Computed values

Zr3ScN (Pm-3m, #221), isolated V solute atom
functional: r2SCAN meta-GGA
solution energy of V relative to its pure element: 0.17 eV
E_sol(V) at the solubility limit: 0.17 eV
V impurity relaxation volume Ω_rel: -6.1 Å3

YZr5N4 (C2/m), dilute V solute
functional: r2SCAN meta-GGA
solution energy of V relative to its pure element: 1.10 eV
E_sol(V) at the solubility limit: 1.10 eV
V impurity relaxation volume Ω_rel: -6.5 Å3

Hf4SiC2 (Cmcm, #63), isolated V solute atom
functional: r2SCAN meta-GGA
solution energy of V relative to its pure element: 0.29 eV
E_sol(V) at the solubility limit: 0.79 eV
V impurity relaxation volume Ω_rel: -8.1 Å3

MoZrN (P4/nmm, #129), isolated V solute atom
functional: DFT (PBEsol)
solution energy of V relative to its pure element: -0.48 eV
E_sol(V) at the solubility limit: 0.40 eV
V impurity relaxation volume Ω_rel: -6.1 Å3

tetragonal Ta5Si3, isolated V solute atom
functional: r2SCAN meta-GGA
solution energy of V relative to its pure element: -1.07 eV
E_sol(V) at the solubility limit: 0.26 eV
V impurity relaxation volume Ω_rel: -5.0 Å3

Ir2Co (Immm, #71), isolated V solute atom
functional: r2SCAN meta-GGA
solution energy of V relative to its pure element: -1.63 eV
E_sol(V) at the solubility limit: 0.59 eV
V impurity relaxation volume Ω_rel: -1.8 Å3

B2 YRh (Pm-3m), dilute V solute
functional: DFT-LDA
solution energy of V relative to its pure element: 1.31 eV
E_sol(V) at the solubility limit: 1.56 eV
V impurity relaxation volume Ω_rel: -10.1 Å3
binding energy Eb of the V–vacancy pair: 0.03 eV

WRu3 (P63/mmc), dilute V solute
functional: r2SCAN meta-GGA
solution energy of V relative to its pure element: -0.15 eV
E_sol(V) at the solubility limit: 0.53 eV
V impurity relaxation volume Ω_rel: -2.2 Å3
binding energy Eb of the V–vacancy pair: 0.11 eV